Simulation summary

formula & symmetry & system & observed & theory & remark & result \\
\hline
ScVCl2F4 & P1 & gap: own, wavelength: 589, thickness: 500 & - & r²SCAN+U with independent particles and r²SCAN+U's gap, at long wavelengths & - & static refractive index in the independent-particle approximation 1.82; long-wavelength birefringence in the independent-particle approximation 0.164 \\
Ti$_{6}$Ga$_{2}$Ge & P$\bar{6}$2m & - & - & r2SCAN & - & mass per unit volume 5.61 g/cm³; atomisation energy per atom 4.69 eV atom⁻¹; N(E$_{F}$) 0.798 per eV per atom \\
Ni2SiP & P212121 & - & - & PBE & - & net magnetic moment μ 0.00 μB per atom \\
ullmannite-type NiSbSe & - & - & - & r2SCAN & - & net magnetic moment μ 0.00 μB per atom \\
ZnAl2Te4 & Pc & - & ZnAl2Te4 (phase not stated): density 4.95 g/cm³ (defect chalcopyrite structure uncertain) & r²SCAN+rVV10 & - & mass per unit volume 4.89 g/cm³; ΔE vs. competing phases 7 meV/atom; atomisation energy per atom 3.29 eV atom⁻¹ \\
Li$_{3}$TaO$_{4}$ & Pmn2$_{1}$ & - & - & r2SCAN & - & heat of formation -2.67 eV atom⁻¹ \\
Ba$_{2}$TiTaO$_{6}$ & Fm$\bar{3}$m & - & - & r2SCAN & the magnetic order is undecided & largest site-resolved magnetic moment 0.28 μB; J$_{s}$ 0.00 T; unsigned degree of spin polarisation at E$_{F}$ 0.0 %; ferromagnetic stabilization energy relative to the lowest competing magnetic order -6 meV per magnetic atom \\
AgAs$_{2}$O$_{6}$ & P3$_{1}$12 & - & - & r2SCAN & - & mass per unit volume 5.91 g/cm³; ΔE vs. competing phases -28 meV/atom; atomisation energy per atom 3.90 eV atom⁻¹ \\